DFT results

## In₂AgAu₆, thin film exposing the (100) face, roughly 9 Å in thickness, outermost In sites occupied by Sn
HSE06 results
computed energy band gap: 0.00 eV